Simulation summary

With RPBE//rev-vdW-DF2, we obtain for CHC on Ru(0001) with 11.8 preadsorbed O atoms per nm² (1.02 nm² cell) (remark: the same calculation in rev-vdW-DF2 missed its lab check on clean surfaces) a ΔE_form (ref. CH₄(g) and H₂(g)) of 4.47 eV and a ΔE_ads relative to the clean surface (positive = weaker adsorption) of 1.89 eV. Calculations on an O atom (bonded to 4 In at 2.09 to 2.45 Å) in amorphous mixed oxide of indium, gallium and zinc in the atomic proportions 10:1:1 (defect-free, quenched sample 2) with DFT (r2SCAN) (remark: such values missed their lab check; a learned potential made the glass) yield a nuclear quadrupole coupling constant C_Q of ¹⁷O of -1.40 MHz and an electric field gradient asymmetry parameter of 0.72. With ωB97M-V//r2SCAN+rVV10, we obtain for the etch step (*Si)SiF3 → *SiF + SiF2(g) (SiF2 leaving) on H-terminated Si(111) with one H per top-layer Si atom (1.15 nm² cell) (remark: not checked against measurements) an energy of reaction to the adsorbed products, desorption energy not included of 1.76 eV. Calculations on monoclinic P21/c Hf₀.₅Zr₀.₅O₂ co-doped with Al (3.12%) and Ta (3.12%) on the cation sublattice (stress-free, one quasi-random Hf15Zr15AlTaO64 cell) with HSE06 on r2SCAN+rVV10 geometries (remark: not checked against measurements) yield a calculated energy gap (counting any defect levels) of 5.18 eV.